Calculated properties

HSE06-D3(BJ)//r2SCAN+rVV10 gives the reaction O-H* + MoO2Cl2 → O-MoO2Cl* + HCl at a full inhibitor layer of hexamethyldisilazane (bound by SiMe3(NHSiMe3) + H* → SiC3H9* + SiC3H11N; 2.7 per nm²) on amorphous Al2O3 surface bearing 7.2 OH groups per nm² (lateral cell area: 1.11 nm²) (remark: not checked against measurements; from a constrained structure, not a true saddle; one patch of a glass that a learned potential made; the products lie above the transition state; the slab has a lower form) a transition-state energy (relative to the separated reactants) of -0.20 eV.
r2SCAN+rVV10 gives the reaction [C7H5O]* + Ru(tmm)(CO)3 → [C7H5O]Ru(tmm)(CO)2* + CO (Ru(tmm)(CO)3 = tricarbonyl(trimethylenemethane)ruthenium) at a full inhibitor layer of benzaldehyde (bound by benzaldehyde → C7H5O* + ½ H2; 2.5 per nm²) on clean Ru(0001) surface (lateral cell area: 1.57 nm²) (remark: not checked against measurements; an unconfirmed saddle) a transition-state energy (relative to the separated reactants) of 1.02 eV and an activation barrier (from the adsorbed state) of 1.78 eV.
optB88-vdW//r2SCAN+rVV10 predicts that the reaction O-H* + HfCpCl3 → O-HfCl3* + CpH (HfCpCl3 = trichloro(cyclopentadienyl)hafnium) at a full inhibitor layer of bis(dimethylamino)dimethylsilane (bound by SiMe2(NMe2)2 + H* → SiC4H12N* + C2H7N; 2.1 per nm²) on amorphous SiO2 surface bearing 4.1 OH groups per nm² (lateral cell area: 1.45 nm²) (remark: not checked against measurements; an unconfirmed saddle; one patch of a glass that a learned potential made; the slab has a lower form) has a transition-state energy (relative to the separated reactants) of 1.10 eV, an activation barrier (from the adsorbed state) of 2.10 eV and a shift of the transition-state energy by the inhibitor (inhibited less uninhibited surface, each at its best site) of 1.18 eV.
r2SCAN+rVV10 gives the reaction MoCp2H2 → C10H11Mo* + H* (by C-H scission; MoCp2H2 = bis(cyclopentadienyl)dihydridomolybdenum) at a full inhibitor layer of acetylacetone (enol) (bound by Hacac → C5H7O2* + ½ H2; 2.7 per nm²) on clean W(110) surface (lateral cell area: 1.48 nm²) (remark: not checked against measurements; the inhibitors move aside, over an unknown barrier) a transition-state energy (relative to the separated reactants) of 2.00 eV, an activation barrier (from the adsorbed state) of 2.57 eV and a reaction energy (from the separated reactants to the adsorbed products) of 1.29 eV.
PBE0-D3(BJ) on r2SCAN+rVV10 geometries gives the reaction Hf-O + H2O → Hf-OH + H-O of one molecule with one Hf-O bond in HfO2 glass (one representative scissile bond (2.21 Å), attacked Hf centre bound to 6 O, leaving-group O bound to 4 Hf at 92°, 97° and 121° to the scissile bond) (remark: barely checked against measurements; a learned potential made the glass; other bonds change too; probably about 0.2 eV too low, to judge by coupled cluster on molecules; the search is unsure in glasses with a metal) a transition-state energy (relative to the free gas and the empty glass) of 1.50 eV and an activation barrier (from the molecule's lowest state beside the bond) of 0.45 eV.
optB88-vdW//r2SCAN+rVV10 predicts that the reaction N-H* + Ru(tmm)(CO)3 → N-Ru(CO)3(tmm·H)* (Ru(tmm)(CO)3 = tricarbonyl(trimethylenemethane)ruthenium) at a full inhibitor layer of 2,2,6,6-tetramethyl-3,5-heptanedione (enol) (bound by Hthd + NH2* → C11H19O2* + NH3; 1.7 per nm²) on a-Si3N4 with 4.3 NH2/nm² and 4.3 NH/nm² (lateral cell area: 1.16 nm²) (remark: not checked against measurements; from a constrained structure, not a true saddle; its edge-sharing tetrahedra may be unusually reactive; one patch of a glass that a learned potential made; the slab has a lower form) has a transition-state energy (relative to the separated reactants) of 3.70 eV, an activation barrier (from the adsorbed state) of 4.39 eV and a shift of the transition-state energy by the inhibitor (inhibited less uninhibited surface, each at its best site) of 3.57 eV.
r2SCAN+rVV10 predicts that the reaction HfCl4 → HfCl3* + Cl* at a full inhibitor layer of butylphosphonic acid (bound by BuPO3H2 → PC4H10O3* + ½ H2; 5.9 per nm²) on clean Mo(110) surface (lateral cell area: 1.54 nm²) (remark: not checked against measurements; a higher saddle may lie on the way; an inhibitor lifts off the surface, over an unknown barrier; includes a rearrangement of the surface; the inhibitors move aside, over an unknown barrier; the top may be a constrained point on the way into the layer) has a transition-state energy (relative to the separated reactants) of 1.04 eV and a shift of the transition-state energy by the inhibitor (inhibited less uninhibited surface, each at its best site) of 4.23 eV.
PBE0-D3(BJ) on r2SCAN+rVV10 geometries gives the reaction Si-H + HF → Si-F + H2 of one molecule with one Si-H bond in hydrogenated amorphous silicon nitride (SiN:H) with 20% H (modelled as Si44N62H26) (at one 1.47 Å bond picked as typical, with the attacked Si bonded to H at 1.47, N at 1.74, N at 1.75 and N at 1.77 Å, and the leaving H to 1 Si) (remark: barely checked against measurements; the glass is a bond-switching model; probably about 0.2 eV too low, to judge by coupled cluster on molecules) a transition-state energy (relative to the free gas and the empty glass) of 1.37 eV and an activation barrier (from the molecule's lowest state beside the bond) of 2.05 eV.